Calculated properties

diffusion of S along the (20-21)[1-210] symmetric tilt GB in hcp Ru by DFT-PBEsol (remark: the same calculation in r2SCAN missed its lab check) => activation energy for migration of the S–vacancy pair on Ru sites along [1-210] 1.79 eV, activation energy for migration of the S–vacancy pair on Ru sites along [10-1-4] 3.58 eV, migration energy of the S interstitial or interstitialcy along [1-210] 1.26 eV, migration energy of the S interstitial or interstitialcy along [10-1-4] 3.47 eV